Computed values

When neutral Vac_Zr in rock salt ZrN (54-atom cell, Zr-rich) is calculated with DFT-PBE (remark: doubtful), the E_f is 2.9 eV. We ran PET-OMat-S+D3(BJ) (machine-learned potential) on I_Cl (site 2 of 3) in AgNa4Cl5 (Immm, orthorhombic) (1 in 15) and found that its substitutional energy is 1.0 eV. We ran DFT-PBE on neutral Vac_N (next to 1 Al, 2 Ga and 1 In) in AlGa2In3N6 (Cm, monoclinic) (36-atom cell) (remark: doubtful) and found that its total spin moment per cell is 0.299 μB and its highest spin moment of any atom is 0.034 μB. When Ge4STeSe2 (Pm, monoclinic) is calculated with rVV10, the a is 4.600 angstrom, the lattice constant b is 3.965 angstrom and the c-axis length is 11.26 angstrom. We ran DFT (LDA) on Zn5CdTeS2Se3 (Cm, monoclinic) and found that its mean interatomic distance between sulfur and its 4 nearest neighbouring atoms is 2.348 angstrom and its mean interatomic distance between tellurium and its 4 nearest neighbouring atoms is 2.560 angstrom. When Co3B(001) surface (Pnma, orthorhombic) (6.5 Å film) is calculated with DFT-PBEsol, the mean nearest-neighbour distance is 1.956 angstrom, the z_max − z_min of the slab's atomic positions is 5.408 angstrom and the shortest interatomic distance is 1.911 angstrom. When zinc blende AlSb(110) surface (6.5 Å film) is calculated with DFT-r2SCAN (remark: doubtful: it includes the strain energy of another functional's geometry), the specific surface energy is 0.7 J m⁻². We ran r2SCANh on neutral P_As (next to 4 Al) in Al2InAs2P (P3m1, trigonal) (54-atom cell) and found that its calculated width of the largest electronic gap close to EF is 2.383 eV and its calculated gap between the highest occupied and lowest unoccupied levels is 2.383 eV. We ran DFT-PBEsol on neutral Vac_Cs in α-CsCl (32-atom cell) (remark: doubtful: the moment doesn't fit the electron count, so bands are partly filled on this k-mesh) and found that its total spin moment per cell is 0.779 μB and its highest spin moment of any atom is 0.056 μB. When NbHfCN(11-20) surface (R3m, rhombohedral) (6.3 Å film) is calculated with r2SCAN+rVV10 (remark: doubtful: it includes the strain energy of another functional's geometry), the specific surface energy is 3.5 J m⁻². We ran DFT-PBE on NiFeB2(100) surface (Pmn21, orthorhombic) (6.1 Å film) (remark: doubtful: it includes the strain energy of another functional's geometry) and found that its specific surface energy is 3.0 J m⁻². When Ni2B(100) surface (I4/mcm, tetragonal) (7.5 Å film) is calculated with DFT-PBEsol, the D(E) averaged from about 0.2 eV below to about 0.2 eV above EF is 0.701 states/eV per atom. When In2Ga4AlSb7 (R3m) is calculated with PET-MAD-S 1.6 (machine-learned potential), the G_Hill is 24.89 GPa, the polycrystalline Young's modulus (Hill) is 63.29 GPa, the elastic stiffness constant C11 is 83.48 GPa, the elastic stiffness constant C12 is 28.96 GPa, the elastic stiffness constant C13 is 24.30 GPa and the elastic stiffness constant C33 is 93.26 GPa. When zinc-blende GaSb (F-43m) is calculated with DFT (LDA) (remark: doubtful: the gap is so narrow that the bands may be crossed or inverted), the calculated band gap is 0.1 eV. In experiments on it, the band gap is 0.67 eV (zincblende, 300 K). We ran DFT-HSE06 on the (010) facet of mohite (SnCu2S3) (11.4 Å film) and found that its electron affinity is 4.7 eV. When the (110) surface of BeZnO2 (I-42d) (9.0 Å film) is calculated with HSE06@PBE, the calculated band gap is 4.6 eV. When MgCd2Pb3O6 (Imm2) is calculated with r2SCAN+rVV10, the hole eff. mass (directional harmonic avg.) is 1.052 m_e. When neutral Vac_Ta (site 1 of 2) in TaC (P63mc, hexagonal) (32-atom cell, Ta-rich) is calculated with DFT-r2SCAN, the E_f is 4.1 eV. We ran SCAN on Pd2IrPtGe2Si2 (Pm, monoclinic) (remark: doubtful: it includes the strain energy of another functional's geometry) and found that its excess enthalpy over a mechanical mixture of Pm PtPd3Ge2Si2 and Pm PtIr3Ge2Si2 is -15.61 meV per atom. When Sb substituting for Zr in Zr2GeSiO8 (P-4m2) (1 in 4) is calculated with DFT-PBE (remark: doubtful: it includes the strain energy of another functional's geometry), the substitutional energy is 7.6 eV. We ran optB88-vdW on neutral W_Ir in Ir2WNbO8 (Cmmm, orthorhombic) (24-atom cell, from the pure elements) (remark: doubtful: it includes the strain energy of another functional's geometry) and found that its E_f is -2.5 eV. We ran DFT-PBEsol on neutral Vac_Al in AlTaZrC (P-3m1, trigonal) (32-atom cell) and found that its D(E) averaged from about 0.4 eV below to about 0.4 eV above EF is 0.444 states/eV per atom. When Cu3In2ScO6 (C2/m, monoclinic) is calculated with DFT-PBEsol, the heat of formation is -1.6 eV/atom. When RuMnP2 (P21/m, monoclinic) is calculated with DFT-PBE, the D(E) averaged from about 0.2 eV below to about 0.2 eV above EF is 0.556 states/eV per atom. We ran DFT-PBEsol on AlInCu(110) surface (Fmmm, orthorhombic) (6.6 Å film) and found that its specific surface energy is 1.0 J m⁻². We ran revPBE on TiTaC2 (P4/mmm, tetragonal) (remark: doubtful: it includes the strain energy of another functional's geometry) and found that its heat of formation is -0.8 eV/atom. We ran DFT (LDA) on spinel Cr2CdSe4 and found that its highest spin moment of any atom is 3.286 μB. We ran DFT-HSE06 on neutral As_In in GaInAs2 (P3m1, trigonal) (36-atom cell) and found that its highest spin moment of any atom is 0.000 μB. When Ge2Si(100) surface (Imma, orthorhombic) (7.9 Å film, hydrogen-capped) is calculated with revPBE, the electron affinity is 3.2 eV. We ran DFT-PBEsol on TiHfO4(001) surface (C2/m, monoclinic) (21.7 Å film) and found that its specific surface energy is 0.9 J m⁻². When RbKBi4 (I-4m2) is calculated with PBE+D4 (remark: doubtful: it includes the strain energy of another functional's geometry), the excess enthalpy over a mechanical mixture of Fd-3m KBi2 and Fd-3m RbBi2 is 1.462 meV per atom. We ran MACE-MPA-0 (machine-learned potential) on neutral Nb_i in ilmenite-type NbLiO3 (40-atom cell, from the pure elements) and found that its E_f is 0.9 eV.